Computed values

[BEEF-vdW] CoCuInBi(110) (Pmc21), t_film = 12.9 Å: density of electronic states g(E) within roughly 0.2 eV on either side of the Fermi level = 0.791 states/eV per atom
[HSE06] SrHOCl(11-20) (P63mc), t_film = 4.1 Å: calculated band-gap energy = 5.71 eV
[GAM] BaSr2TeS2 (Cc): mean atomic volume = 34.2 A^3/atom
[MACE-MPA-0 (machine-learned potential)] Y4Sb3Bi (I4/mmm): elastic stiffness constant C44 = 23.43 GPa, ω_max(Γ) of the simulation cell = 163.1 cm^-1, νH = 0.249, isotropic aggregate VP = 4.025 km s⁻¹, polycrystalline transverse sound velocity = 2.327 km s⁻¹, Debye temperature ΘD from the average sound velocity = 246.0 K
[HSE06] ZrNi2Ga, thin film exposing the (110) face, around 8 Å in thickness: calculated band-gap energy = 0.00 eV
[HISS] YNbSi(100) (I4/mmm), t_film = 7.9 Å: WF = 3.57 eV
[PBEsol] BaAu2GaAl (I-4m2): bulk modulus K = 69 GPa
[AM05] C15 TaV2, substitutional manganese impurity at the vanadium site (Mn_V), 1 in every 16 substituted (remark: doubtful: it includes the strain energy of another functional's geometry): substitution energy E_sub = -1.09 eV
[HISS] BaAgCuSb2(100) (P4/nmm), t_film = 4.7 Å: calculated band-gap energy = 0.00 eV
[HSEsol] Mg2Pb3S4Se(11-20) (R-3m), t_film = 6.0 Å: calculated minimum vertical band gap = 0.740 eV
[LDA] CsCl-type RhIn (Pm-3m), Si substituting for Rh, 1 in 16: density of electronic states g(E) within roughly 0.4 eV on either side of the Fermi level = 0.496 states/eV per atom
[MACE-MPA-0 (machine-learned potential)] Mg2SiGeO6 (C2/m): bulk modulus K = 183 GPa
[SevenNet-0 (machine-learned potential)] Al6As5Sb (R3), neutral vacant arsenic site (Va_As) (site 3 of 3), 48-atom cell, μi = μi(pure element): formation energy = 2.79 eV
[r2SCAN+SOC] La3RhPt2Sn3(10-10) (P-62m), t_film = 19.7 Å: density of electronic states g(E) within roughly 0.2 eV on either side of the Fermi level = 0.394 states/eV per atom
[PET-OMat-S (machine-learned potential)] Cu4Si (I4/m) (remark: without LO-TO splitting): top zone-centre optical mode = 256 cm^-1
[r²SCAN] InB5P3As3 (Cm), neutral In-on-As antisite (next to 2 B), 36-atom cell: density of electronic states g(E) within roughly 0.4 eV on either side of the Fermi level = 0.030 states/eV per atom